crystal  space group  case  method  remark  magnetic moment per atom [μB per atom]  measured
Li3Cr2FeO6  C2/m  -  r2SCAN  -  0.00  -
tetragonal SrPbZrRuO6  No. 82  -  PBEsol  -  0.20  -
Co2FeAl  Fm-3m  -  PBE  -  1.24  saturation moment per atom 1.38 μB (at 4.2 or 5 K)
cubic PdFe  No. 221  -  r2SCAN  not the ground state  1.77  PdFe (disordered fcc, Fm-3m): saturation moment per atom 1.5 μB (298 K, atomically disordered)
rhodochrosite (MnCO3)  -  +1.5% shear deformation between [0001] and [11-20]  LDA  not the ground state  1.00  -
tetragonal Mn2HfO4  No. 91  -  PBE+U  -  0.00  -
monoclinic WTi2VO8  No. 6  -  LDA  -  0.16  -
cubic CrNbN2  No. 227  -  HSE06  -  0.66  -
L12 FeNi3  Pm-3m  +1% uniaxial strain along [001]  PBEsol  -  1.19  unstrained FeNi3 (Cu3Au type, Pm-3m): saturation moment per atom 1.2 μB (0 K, ordered state)
tetragonal Sr2TiRuO6  No. 87  -  PBEsol  -  0.00  -
cubic TiCo  No. 221  under biaxial strain of +1.5% in the (001) plane, other dimensions fixed  PBEsol  -  0.40  -
tetragonal Sr2TiFeO6  No. 123  -  PBEsol  -  0.33  -